Computed values

Task: estimate the LAK on r2SCAN geometries result for an O atom (bonded to 2 In and 1 Ga; 3.62 Å from the defect) at interstitial H (charge +1; as a hydroxyl; nearest metals Zn at 2.6 Å, In at 2.6 Å, In at 2.7 Å, Ga at 3.3 Å and Ga at 3.6 Å) in low-density amorphous InGaZnO4 (4.75 g/cm³) (remark: such values missed their lab check; a learned potential made the glass; includes a lasting rearrangement of the glass).
Answer: electric quadrupole coupling constant C_Q of the O-17 nucleus 4.78 MHz